[r²SCAN+U shifted to the HSE06 gap] K2TlFeF6 (No. 14): onset of direct absorption at 1 per μm = 4.20 eV, computed onset above band gap = 0.03 eV, onset of direct absorption at 10 per μm = 5.18 eV, direct absorption at 589 nm = 0.00 per μm, efficiency of an ideal solar cell 0.5 μm thick by direct absorption = 0.0 %
[r²SCAN shifted to the HSE06 gap with spin–orbit coupling] Cs2NaIrH6 (P-3m1): onset of direct absorption at 1 per μm = 4.06 eV, computed onset above band gap = 0.53 eV, onset of direct absorption at 10 per μm = 5.18 eV, direct absorption at 589 nm = 0.00 per μm, efficiency of an ideal solar cell 0.5 μm thick by direct absorption = 0.0 %